Simulation summary

Compound & Symmetry & System & Theory & Result \\
\hline
zinc-blende Si$_{0.5}$Ge$_{0.5}$ & - & (110) face, 3.9 Å film, hydrogen-capped & PW91 & electron affinity χ 2.9 eV \\
PdPt3 & Pm-3m & - & PET-OMAD-S (machine-learned potential) & S-wave velocity of the polycrystalline material 1.685 km s⁻¹; elastic Debye temperature θ$_{D}$ 231.1 K \\
TaAl & R-3m & (10-10) surface, 6.8 Å film & PBE & average nearest-neighbor distance 2.775 angstrom; geometric slab thickness excluding atomic radii 4.914 angstrom; shortest interatomic distance d$_{min}$ 2.765 angstrom \\
HfZrTiGeO$_{8}$ & I$\bar{4}$, no. 82 & neutral O self-interstitial, 24-atom cell & PBE & theoretical width of the largest electronic gap close to E$_{F}$ 3.121 eV; theoretical energy of the lowest unoccupied state relative to the highest occupied state 3.121 eV \\